We ran r²SCAN on Na2CdSiO4 (Pc, #7) and found that its formation enthalpy is -2.23 eV/atom.
We ran r²SCAN+rVV10 on KNd12Co12Si12 (Cmmm, #65) and found that its crystal density is 5.93 g cm⁻³, its E_compound − E_competing phases is 40 meV/atom and its total DOS at the Fermi energy is 0.24 per eV per atom.
When LaMn3(SeO2F)(SeO3)7 (P1, #1) is calculated with HSE06 (remark: the magnetic order is undecided), the max. atomic moment is 2.60 Bohr magnetons, the saturation magnetization is 0.06 T and the lowest energy among non-FM spin configurations, referenced to FM is -1 meV per magnetic atom.
When BeWO4 (Pm-3n, #223) is calculated with r²SCAN, the ε_∞ (r2SCAN) is 2.10.
We ran the study of a defect in DD-RSH-CAM (with r²SCAN's lattice and size correction) on a potassium substitutional on barium in Ba2IrNbO6 (Fm-3m, #225) and found that its DD-RSH-CAM acceptor ionisation energy of the defect, measured from the valence band edge is 0.70 eV and its depth of the deepest CTL from the closest band edge (DD-RSH-CAM functional) is 0.70 eV.
When Cs8Ga27As19 (R3, #146) is calculated with r²SCAN+rVV10, the net magnetic moment μ is 0.00 μB per atom.
We ran r²SCAN on Fe3Co2 (R-3m, #166) and found that its atomic volume is 11.4 Å3/atom.
When Hg32Be7TcSe40 (P-4, #81) is calculated with r²SCAN+rVV10, the formation enthalpy is -0.32 eV/atom.
We ran r²SCAN on G-phase MnAl12 and found that its incompressibility is 82 GPa.
We ran r²SCAN on a (211)-oriented Ni3CuAl4 surface (Im-3m, #229) (no spin) and found that its workfunction is 4.71 eV.
We ran HSE06 on Sc2SnO (P3_121, #152) and found that its theoretical band gap E_g is 0.00 eV.
When Ba3Zr2O6 (I4/mmm, #139) is calculated with r²SCAN, the modulus of elasticity in shear is 61 GPa and the Young's modulus of elasticity is 152 GPa.
We ran HSE06 on La2ZnP4 (P2_1, #4) and found that its theoretical band gap E_g is 0.60 eV.
We ran r²SCAN+rVV10 on Ag2HgGeTe4 (P-42m, #111) (remark: with most of the surface rearranged) and found that its ⟨γ⟩_Wulff is 0.25 J/m2, its relative area of the most exposed facet family in the Wulff construction is 51 %, its flatness of the equilibrium crystal shape is 1.38, its elongation of the Wulff shape is 1 and its formation energy of a 5-nanometer particle is 0.016 eV/atom.
We ran r²SCAN on a (110)-oriented Ti2Cr2ZnSi7 surface (C2/c, #15) and found that its surface energy σ is 1.39 J/m2.
We ran r²SCAN+rVV10 on In2SbP (I-42d, #122) and found that its crystal density is 5.34 g cm⁻³, its E_compound − E_competing phases is 24 meV/atom and its cohesive energy of the solid is 3.15 eV/atom.